With transition-state theory on optB88-vdW//r2SCAN+rVV10 (no better than guessing on published processes), we obtain for the initial uptake of tricarbonyl(cycloheptatriene)molybdenum after the inhibitor bis(dimethylamino)dimethylsilane (100 Pa; a layer with a one-molecule gap in each cell wherever it stays) on bare W(110) versus amorphous Si3N4 with 4.3 NH2 and 4.3 NH per nm² (precursor at 10 Pa) (remark: r2SCAN+rVV10 missed its lab check on sticking probabilities; first steps on ideal surfaces, not a film's selectivity; one patch of a glass that a learned potential made; the slab has a lower form; this approach missed its lab check on selectivity; uptake on W(110) may be too high) a log10 of the uptake selectivity for W(110) over Si3N4 (ratio of rates) at 150 °C of 12.3, a log10 of the uptake selectivity for W(110) over Si3N4 (ratio of rates) at 250 °C of 11.0 and a log10 of the uptake selectivity for W(110) over Si3N4 (ratio of rates) at 350 °C of 10.1.